{"compound": "ferroelectric NbLiO₃", "space_group": "R3c", "method": "HSE06@PBE", "computed band gap [eV]": 5.5, "measured": "optical gap 3.9 eV (single crystal)"}
{"compound": "NbTaTiSi₆", "space_group": "P2", "method": "r²SCAN", "computed band gap [eV]": 0.0}